{"formula": "reaction 2 Ru(CO)5(g) + 3 SiH4(g) → Ru2Si3(s) + 10 CO(g) + 6 H2(g)", "xc": "ωB97M(2) with measured sublimation enthalpies and rev-vdW-DF2's formation energy of the solid", "remark": "the same calculation in ωB97M-V missed its lab check", "reaction enthalpy at 298 K [eV]": 1.06}